DFT results

Compound	Space group	System	Functional	Result	measured
monoclinic CrVMnO4	C2/c, #15	-	PBE+U	volume 12 Å³/atom	-
trigonal Al2NP	P3m1, #156	under biaxial strain of +2.4% in the (10-10) plane	PBEsol	volume 15 Å³/atom	-
NaCl-type gallium monoarsenide	-	-	PBE	bulk modulus 71 GPa	GaAs (F-43m): bulk modulus = 74.8 GPa (single crystal, 300 K, from single-crystal elastic constants)
cubic Cu3NF3	Pm-3m, #221	-	PBEsol	density of states within about 0.2 eV of the Fermi level 0.620 states/eV per atom	-